DFT results

[PET-MAD-S 1.6 (machine-learned potential)] orthorhombic CsPbBr3: formation energy = -1.62 eV per atom
[DFT-r2SCAN] monoclinic AuSn3Sb (P2_1/c, no. 14) (remark: doubtful: it includes the strain energy of another functional's geometry): formation energy = 0.06 eV per atom
[DFT-r2SCAN] orthorhombic Ca2SiSe4 (Cmmm, no. 65): formation energy = -1.34 eV per atom
[MACE-MPA-0 (machine-learned potential)] In3Ga5P8 (Fmm2): formation energy = -0.34 eV per atom
[MS-PBEl] orthorhombic Mg2GeO4 (Pbam, no. 55): formation energy = -2.25 eV per atom
[DFT-r2SCAN] orthorhombic SrCaHgAs2 (Cmc2_1, no. 36): formation energy = -1.08 eV per atom
[MS1] monoclinic Mg6SeS5 (Pm, no. 6): formation energy = -1.54 eV per atom
[PET-OMat-S (machine-learned potential)] hexagonal Sc8Te (P-62m, no. 189): formation energy = -0.27 eV per atom
[DFT-r2SCAN] monoclinic Al2TaNbO8 (P2, no. 3): formation energy = -3.19 eV per atom
[GAM] tetragonal Nb7Ru (I4/mmm, no. 139) (remark: doubtful: it includes the strain energy of another functional's geometry): formation energy = -0.11 eV per atom
[vdW-DF-cx] SrNiAl2 (R3m) (remark: doubtful: it includes the strain energy of another functional's geometry): formation energy = -0.35 eV per atom
[HSE06+D3(BJ)] monoclinic Hf2ZrSn2S10 (Cm, no. 8) (remark: doubtful: it includes the strain energy of another functional's geometry): formation energy = -1.32 eV per atom
[PET-OMat-S (machine-learned potential)] tetragonal Zr5GaCd2 (I4/mcm, no. 140): formation energy = -0.18 eV per atom
[RPA@r²SCAN] hexagonal SrNiO3 (P6_3/mmc, no. 194): formation energy = -1.85 eV per atom
[rVV10] monoclinic HfTiS4 (C2/m, no. 12), 2D sheet, 1 layer: formation energy = -1.46 eV per atom
[optB86b-vdW] Ga6AlN7 (R3m) (remark: doubtful: it includes the strain energy of another functional's geometry): formation energy = -0.76 eV per atom
[DFT-PBEsol] BaCu2Se2 (Pnma): formation energy = -0.91 eV per atom
[DFT-HSE06] tysonite-type BiF3: formation energy = -2.41 eV per atom; vs experiment: BiF3 (phase not stated): formation enthalpy -910.8 kJ/mol (298 K)
[DFT-PBEsol] monoclinic Cu2AgAuGa4O8 (C2/m, no. 12): formation energy = -1.31 eV per atom
[MACE-MPA-0 (machine-learned potential)] monoclinic Ba2RuO2Se2 (C2/m, no. 12): formation energy = -1.60 eV per atom
[PBEsol+D3(BJ)] Al8P5BiAs2 (Pm) (remark: doubtful: it includes the strain energy of another functional's geometry): formation energy = -0.35 eV per atom
[DFT-PBEsol] wurtz-stannite Ag2CdGeS4: formation energy = -0.35 eV per atom
[DFT-HSE06] tetragonal BaCoSi (P4/nmm, no. 129) (remark: doubtful: it includes the strain energy of another functional's geometry): formation energy = -0.29 eV per atom
[DFT-r2SCAN] tetragonal ScNi2Cu4 (I4/mmm, no. 139): formation energy = -0.13 eV per atom